At the ωB97M-V/SMD//B3LYP-D4 level, the third intermediate in the aqueous cleavage of the Si-N bond of Si(NHSiH3)F2-NHSiH3 (a cluster model of silicon nitride) by water (helped by H3PO4) (3 further explicit waters, etchant at 1 mol/L, associative path; at this point: adduct) shows a Wiberg bond index of the Si–N bond to the leaving group of 0.50, an IAO partial charge of the central Si of 1.94 e, a charge of the departing N atom in the intrinsic atomic orbital basis of -0.93 e and a new-bond Si–O Wiberg index of 0.70.